Calculated properties

## Ca2CuZn2P3 (P63/mmc), (0001) surface, ending in Zn over P, from the bulk band edges
HSE06 results
ionisation energy: 4.00 eV

## orthorhombic BaTa2O6 (Pbam), (010) slab, top layer a half layer of Ba, then O, from the bulk band edges
r²SCAN results
ionisation energy: 5.95 eV

## Ge5Si11 (Cm), (100) surface, ending in Ge2Si2 over GeSi3 and Ge2Si2, from the bulk band edges
r²SCAN results
ionisation energy: 4.89 eV

## tetragonal Ba2Ag2NiO2Se2 (I4/mmm), (103) slab, top layer NiO, then BaAg, from the bulk band edges
r²SCAN results
ionisation energy: 4.46 eV